Calculated properties

formula, symmetry, system, method, cell spin magnetic moment [μ_B], largest atomic spin magnetic moment [μ_B]
Ca2NH, Fd-3m, "neutral Ca vacancy, 32-atom cell", TASK, 2, 0.468